Computed values

Formula & Space group & Functional & Result \\
\hline
Ba$_{6}$Pd$_{5}$O$_{15}$ & C2 & r2SCAN shifted to the HSE06 gap & index of refraction at 589 nm for light polarized 39° from the c-axis 2.32; index of refraction for b-polarized light (589 nm) 2.34; n (λ = 589 nm, E at 32° to a) 2.62 \\
YBiTe & I4/mmm & r2SCAN+rVV10 & imaginary dielectric function ε$_{2}$ (interband only) at 0.5 eV 4.8; imaginary dielectric function ε$_{2}$ (interband only) at 0.75 eV 9.1; imaginary dielectric function ε$_{2}$ (interband only) at 1 eV 8.4; imaginary dielectric function ε$_{2}$ (interband only) at 1.25 eV 5.5; imaginary dielectric function ε$_{2}$ (interband only) at 1.5 eV 5.3; imaginary dielectric function ε$_{2}$ (interband only) at 2 eV 6.3 \\
Y$_{8}$NiGa$_{2}$ & C2/m & r²SCAN & average Bader charge of Y 0.96 e; average Bader charge of Ni -2.77 e; average Bader charge of Ga -2.45 e \\
LaUO$_{2}$(CN$_{2}$) & Cm & HSE06 & theoretical min. direct gap 1.53 eV \\
CaY$_{2}$Au$_{4}$Zn & R-3m & r²SCAN & volume-normalized absorption cross section of a small nanosphere in water (400–700 nm) 27 μm²/μm³; volume-normalized absorption cross section of a small nanosphere in water (700–1350 nm) 4.8 μm²/μm³ \\
RbNa$_{2}$Cd$_{2}$F$_{7}$ & I4/mmm & r²SCAN & convex hull distance ΔE$_{hull}$ 26 meV per atom; cohesive energy per atom 3.64 eV atom⁻¹; theoretical density 4.38 g/cm³ \\
FrBiCl14 & P1 & r2SCAN+rVV10 & d$_{NN}$(Cl–Cl) 2.02 Å; shortest Bi–Cl distance 2.47 Å; shortest Fr–Cl distance 3.53 Å \\
Eu(SCN)$_{2}$ & C2/c & r²SCAN & N 2p electron count per atom (filled states) 3.6; occupied N 2p band center relative to the valence band maximum -6.36 eV; S 3p electron count per atom (filled states) 4.2; occupied S 3p band center relative to the valence band maximum -5.03 eV \\
Ta2O5 & P2/m & r²SCAN & shortest Ta–O distance 1.87 Å \\
Ag$_{2}$HgGeTe$_{3}$S & Cm & r2SCAN+rVV10 & main component V$_{zz}$ of the EFG tensor at Ag -7.80 ×10²¹ V/m²; quadrupole asymmetry parameter for silver 0.75; main component V$_{zz}$ of the EFG tensor at Ge -3.19 ×10²¹ V/m²; quadrupole asymmetry parameter for germanium 0.34; magnitude of the Ge quadrupole coupling constant 15.1 MHz; highest pure quadrupole resonance frequency of germanium 2.50 MHz \\
PbIn$_{2}$NpBr$_{8}$ & P2/m & r2SCAN+rVV10 & convex hull distance ΔE$_{hull}$ 129 meV per atom; cohesive energy per atom 3.24 eV atom⁻¹; theoretical density 4.91 g/cm³; ΔE$_{f}$ with SOC -1.113 eV atom⁻¹ \\
BiCuW$_{2}$O$_{8}$ & P-1 & r2SCAN + spin-orbit coupling & spin-splitting energy ΔE (VB) 0.00 meV; valence-band spin-splitting coefficient α 0.00 eV Å; spin splitting Δ$_{CB}$ 0.00 meV; linear spin-splitting coefficient of the conduction band 0.00 eV Å \\
Ca$_{2}$LaPaN$_{4}$ & P2/m & r²SCAN & energy spacing of the two uppermost valence bands 0.05 eV \\
C10H18N4O3 & Cmcm & r2SCAN+rVV10 & main component V$_{zz}$ of the EFG tensor at N -9.86 ×10²¹ V/m²; quadrupole asymmetry parameter for nitrogen 0.14; magnitude of the N quadrupole coupling constant 4.87 MHz; highest pure quadrupole resonance frequency of nitrogen 3.83 MHz \\
FrBrCl$_{3}$ & P1 & r2SCAN+rVV10 shifted to the HSE06 gap & index of refraction at 589 nm for light polarized 39° from the c-axis 1.61; n (λ = 589 nm, E at 52° to a) 2.00; refractive index at 589 nm for light polarized at 48° to b 2.42 \\
La2GeTe & Pmmn & r2SCAN+rVV10 & average Bader charge of La 1.57 e; average Bader charge of Ge -1.83 e; average Bader charge of Te -1.30 e \\